Al(C2H5)3 adsorbed on Al/Ni-terminated NiAl(110) precovered with 2.1 PF3 per nm² (0.94 nm² cell) was studied in RPBE//rev-vdW-DF2 (remark: the same calculation in rev-vdW-DF2 missed its lab check on clean surfaces), where its chemisorption or physisorption energy (negative if bound) equals 0.72 eV and its adsorption energy difference from the bare surface (positive if weaker) equals 0.56 eV.
Within RPBE-D3//r2SCAN+rVV10, Sn(NMe2)4 adsorbed on hydroxylated wurtzite ZnO(10-10), with 3.0 terminal OH, 3.0 bridging OH and 3.0 H2O per nm² (non-dissociative adsorption, θ = 0.75 nm⁻²) (remark: not checked against measurements; at best metastable, as a reacted form is lower in r2SCAN+rVV10) is found to have an E_slab+ads − E_slab − E_ads,free of -1.10 eV.
SiH2Cl2 adsorbed on Si-terminated NbSi2(10-12) precovered with 16.3 F per nm² (lateral cell area: 1.53 nm²) was studied in r2SCAN+rVV10//rev-vdW-DF2 (remark: the same calculation in rev-vdW-DF2 missed its lab check on clean surfaces; the surface itself rearranges; the layer rearranges into a lower form than its reference; it may split as it lands; may include a further rebuilding of the surface), where its chemisorption or physisorption energy (negative if bound) equals -0.40 eV.
WCl5 on CH3-terminated Si(111), all top-layer Si dangling bonds capped by CH3 (non-dissociative adsorption, θ = 0.87 nm⁻²) was studied in RPBE-D3//r2SCAN+rVV10 (remark: not checked against measurements; the gap nearly closes, so it's sensitive to the cell and method), where its E_slab+ads − E_slab − E_ads,free equals -0.60 eV.
WF6 on fluorinated α-Al2O3(0001), terminal F density 5.1 nm⁻², bridging F density 5.1 nm⁻² (non-dissociative adsorption, θ = 0.73 nm⁻²) was studied in HSE06-D3//r2SCAN+rVV10 (remark: not checked against measurements), where its E_slab+ads − E_slab − E_ads,free equals -0.58 eV.
CO on Ge(111) whose top Ge atoms each carry one H (non-dissociative adsorption, θ = 0.80 nm⁻²) was studied in ωB97M-V//r2SCAN+rVV10 (remark: not checked against measurements), where its E_slab+ads − E_slab − E_ads,free equals -0.09 eV.
MoCl5 on free-standing single-layer h-BN (non-dissociative adsorption, θ = 0.74 nm⁻²) was studied in r2SCAN+rVV10 (remark: not checked against measurements), where its E_slab+ads − E_slab − E_ads,free equals -0.50 eV.
Within rev-vdW-DF2//r2SCAN+rVV10, InMe3 adsorbed on GaAs(100)-(2×2), ending in As dimers with one H each (non-dissociative adsorption, θ = 0.78 nm⁻²) (remark: not checked against measurements; at best metastable, as a reacted form is lower in r2SCAN+rVV10) is found to have an E_slab+ads − E_slab − E_ads,free of -0.72 eV.
MoO2Cl2 adsorbed on GaN(10-10), with one OH on each top Ga and one H on each top N (coverage 1.01 per nm², intact) was studied in ωB97M-V//r2SCAN+rVV10 (remark: not checked against measurements), where its E_slab+ads − E_slab − E_ads,free equals -1.81 eV.
Mo(C6H6)2 adsorbed on Mo(321) precovered with 10.8 O per nm² (1.67 nm² cell) was studied in r2SCAN+rVV10//rev-vdW-DF2 (remark: the same calculation in rev-vdW-DF2 missed its lab check on clean surfaces; includes a transfer of charge that depends on the cell, and is probably overstated; an adsorbed state may be short-lived; it may split as it lands), where its chemisorption or physisorption energy (negative if bound) equals -1.65 eV.
CH3 coadsorbed with a pre-existing N(CH3)2 adlayer (3.7 per nm²) on Si-terminated C54-TiSi2(111) (lateral cell area: 1.36 nm²) was studied in RPBE//rev-vdW-DF2 (remark: the same calculation in rev-vdW-DF2 missed its lab check on clean surfaces), where its chemisorption or physisorption energy (negative if bound) equals -1.37 eV and its adsorption energy difference from the bare surface (positive if weaker) equals 0.35 eV.
Within rev-vdW-DF2, Al(CH3CH(CH2)CH3)2(iPr-amd) adsorbed on Al/Cu-terminated θ-CuAl2(101) (iPr-amd: N,N'-diisopropylacetamidinate) (remark: this method missed its lab check) is found to have a chemisorption or physisorption energy (negative if bound) of -1.16 eV and a formation energy (reference phases: Al(s), CH4(g), NH3(g), H2(g)) of 9.34 eV.